[HSE06 on r2SCAN geometries] amorphous form of InGaZnO4, O atom (bonded to 2 Ga and 1 Zn; 3.42 Å from the defect) at interstitial H (charge +1; as a hydroxyl; nearest metals Ga at 2.6 Å, In at 2.6 Å, Zn at 2.6 Å, Zn at 2.9 Å and Ga at 3.2 Å) (remark: such values missed their lab check; a learned potential made the glass; includes a lasting rearrangement of the glass): quadrupole coupling C_Q of ¹⁷O = 5.25 MHz